{"formula": "pristine (010) facet of Pnma NiSi (smallest lattice constant b)", "case": "surface Ni atom (bonded to 4 Si, and to Cl of the adsorbate; 0.2 Å above the adsorbate-free surface's top heavy atom) beside intact adsorbed AlMeCl2, θ = 0.89 nm⁻²", "xc": "RPBE ΔSCF on r2SCAN+rVV10 geometries", "remark": "its lab check passed, but had no case like this; the thin slab distorts; the surface is metastable, as it has a lower form; at best metastable, as a reacted form is lower", "core-level Ni 2p3/2 binding-energy shift (relative to the substrate's own line) [eV]": -0.83}